Computed values

Within r2SCAN, bixbyite-type uranium sesquinitride is found to have an imaginary part of the interband dielectric function at 3 eV of 6.9 and an imaginary part of the interband dielectric function at 5 eV of 7.5.

Within r2SCAN, Mg<sub>5</sub>NiAu<sub>6</sub> (Immm) is found to have an imaginary part of the interband dielectric function at 0.5 eV of 68, an imaginary part of the interband dielectric function at 0.75 eV of 52, an imaginary part of the interband dielectric function at 1 eV of 41, an imaginary part of the interband dielectric function at 1.25 eV of 34, an imaginary part of the interband dielectric function at 1.5 eV of 30 and an imaginary part of the interband dielectric function at 2 eV of 19.

Within r2SCAN, MgRhCuZn (F-43m) is found to have an imaginary part of the interband dielectric function at 0.5 eV of 47, an imaginary part of the interband dielectric function at 0.75 eV of 30, an imaginary part of the interband dielectric function at 1 eV of 8.9, an imaginary part of the interband dielectric function at 1.25 eV of 8.1, an imaginary part of the interband dielectric function at 1.5 eV of 11 and an imaginary part of the interband dielectric function at 2 eV of 11.

La4PtAsS2 (P2/m) was studied in r2SCAN+rVV10, where its imaginary part of the interband dielectric function at 0.5 eV equals 36, its imaginary part of the interband dielectric function at 0.75 eV equals 23, its imaginary part of the interband dielectric function at 1 eV equals 13, its imaginary part of the interband dielectric function at 1.25 eV equals 8.9, its imaginary part of the interband dielectric function at 1.5 eV equals 7.9 and its imaginary part of the interband dielectric function at 2 eV equals 3.5.

Within r2SCAN, Ca<sub>2</sub>ZnSn<sub>2</sub> (C2/m) is found to have an imaginary part of the interband dielectric function at 0.5 eV of 15, an imaginary part of the interband dielectric function at 0.75 eV of 18, an imaginary part of the interband dielectric function at 1 eV of 17, an imaginary part of the interband dielectric function at 1.25 eV of 16, an imaginary part of the interband dielectric function at 1.5 eV of 18 and an imaginary part of the interband dielectric function at 2 eV of 26.

Li<sub>5</sub>Zn<sub>2</sub>Al<sub>2</sub> (P-3m1) was studied in r2SCAN, where its imaginary part of the interband dielectric function at 0.5 eV equals 62, its imaginary part of the interband dielectric function at 0.75 eV equals 18, its imaginary part of the interband dielectric function at 1 eV equals 9.9, its imaginary part of the interband dielectric function at 1.25 eV equals 7.3, its imaginary part of the interband dielectric function at 1.5 eV equals 9.7 and its imaginary part of the interband dielectric function at 2 eV equals 5.1.

Within r2SCAN, AgIn<sub>4</sub> (I4/m) is found to have an imaginary part of the interband dielectric function at 0.5 eV of 122, an imaginary part of the interband dielectric function at 0.75 eV of 99, an imaginary part of the interband dielectric function at 1 eV of 54, an imaginary part of the interband dielectric function at 1.25 eV of 46, an imaginary part of the interband dielectric function at 1.5 eV of 33 and an imaginary part of the interband dielectric function at 2 eV of 16.

RuPtP (Pnma) was studied in r2SCAN, where its imaginary part of the interband dielectric function at 0.5 eV equals 46, its imaginary part of the interband dielectric function at 0.75 eV equals 43, its imaginary part of the interband dielectric function at 1 eV equals 33, its imaginary part of the interband dielectric function at 1.25 eV equals 22, its imaginary part of the interband dielectric function at 1.5 eV equals 20 and its imaginary part of the interband dielectric function at 2 eV equals 21.

Within r2SCAN+rVV10, rock-salt neptunium bismuthide is found to have an imaginary part of the interband dielectric function at 3 eV of 11 and an imaginary part of the interband dielectric function at 5 eV of 12.

CaCu2BS4 (I-42m) was studied in r2SCAN, where its imaginary part of the interband dielectric function at 0.5 eV equals 25, its imaginary part of the interband dielectric function at 0.75 eV equals 12, its imaginary part of the interband dielectric function at 1 eV equals 2.4, its imaginary part of the interband dielectric function at 1.25 eV equals 2.6, its imaginary part of the interband dielectric function at 1.5 eV equals 2.4 and its imaginary part of the interband dielectric function at 2 eV equals 1.5.

Zr<sub>3</sub>Ga (I4/mmm) was studied in r2SCAN, where its imaginary part of the interband dielectric function at 3 eV equals 16 and its imaginary part of the interband dielectric function at 5 eV equals 9.6.

Within r2SCAN, LaPd<sub>6</sub>As<sub>4</sub> (P-6m2) is found to have an imaginary part of the interband dielectric function at 0.5 eV of 87, an imaginary part of the interband dielectric function at 0.75 eV of 55, an imaginary part of the interband dielectric function at 1 eV of 39, an imaginary part of the interband dielectric function at 1.25 eV of 24, an imaginary part of the interband dielectric function at 1.5 eV of 17 and an imaginary part of the interband dielectric function at 2 eV of 12.

Ba<sub>10</sub>Sb<sub>4</sub>O<sub>3</sub> (I4/mmm) was studied in r2SCAN+rVV10, where its imaginary part of the interband dielectric function at 0.5 eV equals 23, its imaginary part of the interband dielectric function at 0.75 eV equals 9.5, its imaginary part of the interband dielectric function at 1 eV equals 2.9, its imaginary part of the interband dielectric function at 1.25 eV equals 0.89, its imaginary part of the interband dielectric function at 1.5 eV equals 0.65 and its imaginary part of the interband dielectric function at 2 eV equals 2.6.

Sr<sub>2</sub>HfPd<sub>3</sub>Sb<sub>4</sub> (P-4m2) was studied in r2SCAN, where its imaginary part of the interband dielectric function at 0.5 eV equals 21, its imaginary part of the interband dielectric function at 0.75 eV equals 11, its imaginary part of the interband dielectric function at 1 eV equals 11, its imaginary part of the interband dielectric function at 1.25 eV equals 10, its imaginary part of the interband dielectric function at 1.5 eV equals 9.4 and its imaginary part of the interband dielectric function at 2 eV equals 11.

Zr<sub>6</sub>P<sub>2</sub>O (C2/m) was studied in r2SCAN, where its imaginary part of the interband dielectric function at 3 eV equals 13 and its imaginary part of the interband dielectric function at 5 eV equals 9.8.

Hf<sub>2</sub>GaAs<sub>3</sub> (P-4m2) was studied in r2SCAN, where its imaginary part of the interband dielectric function at 0.5 eV equals 38, its imaginary part of the interband dielectric function at 0.75 eV equals 41, its imaginary part of the interband dielectric function at 1 eV equals 21, its imaginary part of the interband dielectric function at 1.25 eV equals 14, its imaginary part of the interband dielectric function at 1.5 eV equals 11 and its imaginary part of the interband dielectric function at 2 eV equals 12.

Sr<sub>2</sub>Au<sub>3</sub>In (Fmmm) was studied in r2SCAN, where its imaginary part of the interband dielectric function at 0.5 eV equals 53, its imaginary part of the interband dielectric function at 0.75 eV equals 28, its imaginary part of the interband dielectric function at 1 eV equals 16, its imaginary part of the interband dielectric function at 1.25 eV equals 12, its imaginary part of the interband dielectric function at 1.5 eV equals 15 and its imaginary part of the interband dielectric function at 2 eV equals 11.

Within r2SCAN+rVV10, La4Bi2AsN2 (C2/m) is found to have an imaginary part of the interband dielectric function at 0.5 eV of 3.7, an imaginary part of the interband dielectric function at 0.75 eV of 4.3, an imaginary part of the interband dielectric function at 1 eV of 4.5, an imaginary part of the interband dielectric function at 1.25 eV of 4.9, an imaginary part of the interband dielectric function at 1.5 eV of 4.4 and an imaginary part of the interband dielectric function at 2 eV of 3.9.

Within r2SCAN, Co<sub>2</sub>FeSi (P4/mmm) is found to have an imaginary part of the interband dielectric function at 3 eV of 16 and an imaginary part of the interband dielectric function at 5 eV of 7.3.

Within r2SCAN, Ta<sub>4</sub>Nb<sub>4</sub>Pt (I4/mmm) is found to have an imaginary part of the interband dielectric function at 0.5 eV of 116, an imaginary part of the interband dielectric function at 0.75 eV of 64, an imaginary part of the interband dielectric function at 1 eV of 45, an imaginary part of the interband dielectric function at 1.25 eV of 42, an imaginary part of the interband dielectric function at 1.5 eV of 36 and an imaginary part of the interband dielectric function at 2 eV of 24.

Ca2PdSi (Amm2) was studied in r2SCAN, where its imaginary part of the interband dielectric function at 3 eV equals 9.2 and its imaginary part of the interband dielectric function at 5 eV equals 5.2.

Mg<sub>3</sub>Cu<sub>8</sub>Ge (R3m) was studied in r2SCAN, where its imaginary part of the interband dielectric function at 3 eV equals 9.2 and its imaginary part of the interband dielectric function at 5 eV equals 5.2.

Y<sub>3</sub>CuTe<sub>2</sub> (C2/m) was studied in r2SCAN+rVV10, where its imaginary part of the interband dielectric function at 0.5 eV equals 53, its imaginary part of the interband dielectric function at 0.75 eV equals 31, its imaginary part of the interband dielectric function at 1 eV equals 22, its imaginary part of the interband dielectric function at 1.25 eV equals 13, its imaginary part of the interband dielectric function at 1.5 eV equals 7.9 and its imaginary part of the interband dielectric function at 2 eV equals 5.6.

TaFeGa (Imma) was studied in r2SCAN, where its imaginary part of the interband dielectric function at 0.5 eV equals 61, its imaginary part of the interband dielectric function at 0.75 eV equals 44, its imaginary part of the interband dielectric function at 1 eV equals 35, its imaginary part of the interband dielectric function at 1.25 eV equals 30, its imaginary part of the interband dielectric function at 1.5 eV equals 26 and its imaginary part of the interband dielectric function at 2 eV equals 21.